DFT results

Formula, Space group, Functional, Energy of formation [eV/atom]
Mg2Pb6Te5SSe2, "P1, No. 1", PBEsol, -0.5